Computed values

- B substituting for Si at the coincidence interface of tetragonal MoSi2(110) with β-Si3N4(0001), area per solute 0.53 nm², supercell with 3:1 surface cells, rotation angle 29.9°, in-plane strains in Si3N4 of 3.1% and 2.8%: r2SCAN (remark: not checked against measurements; an idealized interface, with no sites tried inside the Si3N4; the fracture surfaces are metastable; holds only for this coverage, as the guest rebuilds the face; includes a transfer of charge that parted faces wouldn't have) free-surface segregation energy from a substitutional site in bulk MoSi2 (negative if bound) (solute on the Si3N4 fracture surface) -1.77 eV